DFT results

Within mBEEF, a neutral titanium-on-silicon antisite (Ti<sub>Si</sub>) in TiCoSi (P4/nmm, no. 129) (24-atom cell) is found to have a density of electronic states g(E) within roughly 0.4 eV on either side of the Fermi level of 0.674 states/eV per atom. Y<sub>7</sub>In<sub>2</sub>Se<sub>3</sub> (C2/m, no. 12) was studied in BLYP, where its density of electronic states g(E) within roughly 0.4 eV on either side of the Fermi level equals 0.895 states/eV per atom. Within vdW-DF3-opt2, the neutral argon interstitial (Ar<sub>i</sub>) in YAlSi (I4<sub>1</sub>md, no. 109) (30-atom cell) is found to have a density of electronic states g(E) within roughly 0.4 eV on either side of the Fermi level of 0.336 states/eV per atom. Within r²SCAN, lithium substituting for palladium (Li<sub>Pd</sub>) (14-fold site) in Pd<sub>5</sub>AuIn<sub>3</sub> (P6<sub>3</sub>/mcm, no. 193) (1 in 20) is found to have a density of electronic states g(E) within roughly 0.4 eV on either side of the Fermi level of 0.343 states/eV per atom. A neutral rhodium vacancy defect (v<sub>Rh</sub>) (site 2 of 3) in Ca<sub>2</sub>Rh<sub>4</sub>InSb<sub>3</sub> (P-4m2, no. 115) (30-atom cell) was studied in r²SCAN+SOC, where its density of electronic states g(E) within roughly 0.4 eV on either side of the Fermi level equals 0.561 states/eV per atom. Within r²SCAN+D3(BJ)-ATM, a neutral silver-on-gold antisite (Ag<sub>Au</sub>) (site 4 of 4) in PdAu<sub>7</sub>Ag<sub>4</sub> (P-1, no. 2) (24-atom cell) is found to have a density of electronic states g(E) within roughly 0.4 eV on either side of the Fermi level of 0.259 states/eV per atom. HfIrRhSn (I-4m2) was studied in LDA (remark: doubtful: the average over energy may be far from the value at the Fermi level itself, and can even change the other way), where its density of electronic states g(E) within roughly 0.4 eV on either side of the Fermi level equals 0.473 states/eV per atom. Hf substituting for Co in C15 NbCo2 (Fd-3m) (1 in 16) was studied in r²SCAN, where its density of electronic states g(E) within roughly 0.4 eV on either side of the Fermi level equals 1.370 states/eV per atom. A neutral aluminum-on-rhodium antisite (Al<sub>Rh</sub>) (site 1 of 2) in Ti<sub>6</sub>Rh<sub>7</sub>Al<sub>16</sub> (Fm-3m, no. 225) (29-atom cell) was studied in optB88-vdW, where its density of electronic states g(E) within roughly 0.4 eV on either side of the Fermi level equals 0.395 states/eV per atom. Within HSE, Zr3Ta3Al2C4 (P3m1) is found to have a density of electronic states g(E) within roughly 0.4 eV on either side of the Fermi level of 0.269 states/eV per atom. Within GGA-PBEsol, Mo6SnSe8 (R-3) is found to have a density of electronic states g(E) within roughly 0.4 eV on either side of the Fermi level of 0.487 states/eV per atom. A neutral niobium vacancy defect (v<sub>Nb</sub>) in NbAlC (P4/nmm, no. 129) (48-atom cell) was studied in HSE, where its density of electronic states g(E) within roughly 0.4 eV on either side of the Fermi level equals 0.365 states/eV per atom. Sr<sub>2</sub>Pt<sub>4</sub>Ga<sub>3</sub>As (C222, no. 21) was studied in SOGGA (remark: doubtful: the cells may differ in a second way, such as a distortion that only some of them made, so their differences needn't come from the stated change), where its density of electronic states g(E) within roughly 0.4 eV on either side of the Fermi level equals 0.405 states/eV per atom. Within r²SCAN, arsenic substituting for antimony (As<sub>Sb</sub>) in In<sub>4</sub>N<sub>2</sub>PSb (Amm2, no. 38) (1 in 4) is found to have a density of electronic states g(E) within roughly 0.4 eV on either side of the Fermi level of 0.133 states/eV per atom. Phosphorus substituting for tellurium (P<sub>Te</sub>) (site 4 of 5) in Pt<sub>5</sub>S<sub>2</sub>Se<sub>3</sub>Te<sub>5</sub> (P3m1, no. 156) (1 in 15) was studied in optB88-vdW, where its density of electronic states g(E) within roughly 0.4 eV on either side of the Fermi level equals 0.295 states/eV per atom. A neutral nickel-on-manganese antisite (Ni<sub>Mn</sub>) (14-fold site) in Mn<sub>4</sub>Co<sub>5</sub>Ni (P4/mmm, no. 123) (40-atom cell) was studied in r²SCAN+rVV10, where its density of electronic states g(E) within roughly 0.4 eV on either side of the Fermi level equals 0.841 states/eV per atom, its spin polarization ratio near the Fermi energy equals 0.32 %, its net spin magnetisation per cell equals 80.7 μ_B and its max. atomic spin moment m<sub>s</sub> equals 3.316 μ_B.